Simulation summary

Within r²SCAN+rVV10, the reaction BH3(g) → BH2* + H* (dissociative adsorption) at the two atoms of one dimer (bare Ge and bare Ge) on clean Si(001)-(2×1) with a top layer of Ge (surface supercell of 2.36 nm²) is found to have a length of the new B-Ge bond in the product of 1.97 Å and a length of the new H-Ge bond in the product of 1.55 Å.